Computed values

Crystal; Symmetry; Method; Result
ZnBiBa2O6; No. 225; r²SCAN; "color coordinate L* 37; a* value 0.00; CIELAB yellow-blue coordinate b* -7; CIE 1976 a,b chroma 7"
AuCeCsTe3; No. 63; r²SCAN+rVV10 shifted to the HSE06 gap; "refractive index n (λ → ∞) 2.97; high-frequency dielectric constant ε_∞ 8.80; refractive index at 589 nm 2.85; long-wavelength Δn 0.541; birefringence value (Δn) at λ = 589 nm 0.561; photon energy hν at the 1 per micron onset of direct absorption 1.45 eV"